Simulation summary

Calculations on a N-for-Te substitution in GST124 (R3m, no. 160) (Wyckoff position 3a at (0, 0, 0.11), chemical potentials most favourable to the defect) with r²SCAN+rVV10 with HSE06 band edges yield a formation energy with the Fermi level at midgap of 2.27 eV.
With r²SCAN+rVV10, we obtain for the (101) surface of CaCl2 (P42/mnm) (ending in Cl over Ca) a perpendicular relaxation of the outermost chlorine atoms away from the slab's central plane of -0.08 Å.
With r²SCAN, we obtain for Sn₄(C₂O₄)(PO₄)₂ (011) (P2₁/c, no. 14) (top layer O, then SnO, P and SnO, from the bulk band edges) an EA of 4.19 eV.
With r²SCAN, we obtain for tribarium silicate (112) (I4/mcm, no. 140) (top layer a half-occupied layer of Ba, then O, from the bulk band edges) an EA of -1.56 eV.
Calculations on VP₂O₇ (100) (Fdd2, no. 43) (top layer O, then P, from the bulk band edges) with r²SCAN+U yield an EA of 5.61 eV.
Calculations on Cl on S's site in BaPd2S4 (P21/m) (site 2e at 0.8 0.25 0.51, in the growth that favours it most) with r²SCAN with HSE06 band edges yield a formation energy with the Fermi level at midgap of 1.32 eV.
Calculations on LaAl₃O₆ (10-1) (C2/c, no. 15) (top layer Al, then 2 O, from the bulk band edges) with r²SCAN yield an EA of 2.35 eV.
With r²SCAN+rVV10, we obtain for a neutral O vacancy in K2Mn2C12O12·2H2O (P21/c) (site 4e at 0.39 0.17 0.56, O-rich) a defect formation energy of 3.44 eV.
Calculations on a Zr vacancy in 1T-zirconium disulfide (P-3m1, no. 164) (at the allowed chemical potentials that minimize its formation energy) with r²SCAN+rVV10 with HSE06 band edges yield a defect formation energy of the +4 charge state for E_F at the valence band edge of 4.46 eV, a defect formation energy of the +3 charge state for E_F at the valence band edge of 3.99 eV, a defect formation energy of the +2 charge state for E_F at the valence band edge of 3.66 eV, a defect formation energy of the +1 charge state for E_F at the valence band edge of 3.96 eV, a defect formation energy of the 0 charge state for E_F at the valence band edge of 3.47 eV and a defect formation energy of the -1 charge state for E_F at the valence band edge of 4.78 eV.
Calculations on interstitial H in SrCuSF (P4/nmm) with HSE06 (remark: further charges may be stable) yield a trap level E_t − E_v (+/-) of 1.42 eV and a trap depth E_c − E_t (+/-) of 1.45 eV.
Calculations on a randomly substituted solid solution of BiFe₀.₃₇₅Al₀.₆₂₅O₃ (R3c, no. 161) with r²SCAN+U yield a formation enthalpy of -2.03 eV/atom.
Calculations on the Si-C pair (Si_{Al}–C_{Al}) in alpha-alumina with r²SCAN (remark: C_Al–Si_Al(-3) has rearranged away from the named sites; the host may rearrange around C_Al–Si_Al(-3); the host may rearrange around C_Al(-3)) yield a binding energy of the complex (energy released on pairing) for (C_{Al}–Si_{Al})³⁻ from C_{Al}³⁻ + Si_{Al}⁰ of 3.45 eV.